{"formula": "zinc-blende GaAs", "sg": "F-43m", "case": "Si on As's site next to Zn on Ga's site, charge -1, spin 1/2, about C3v symmetry, nucleus: As with 4 Ga at 2.45 to 2.46 Å, 8.05 Å from the atom with the most spin, mean of 3 alike", "xc": "DD-PBE0 on HSE06 geometries", "eQV_zz/h at the ⁷⁵As nucleus [MHz]": -3.36, "spin density integrated over the atom's Voronoi cell [electrons]": 0.013}